First-principles data

| Formula | Space group | Theory | Bulk modulus B_0 [GPa] |
|---|---|---|---|
| B3GaP4 | P-43m | GFN1-xTB (tight binding) | 124 |
| SeTeZr | P3m1 | r²SCAN+rVV10 | 30 |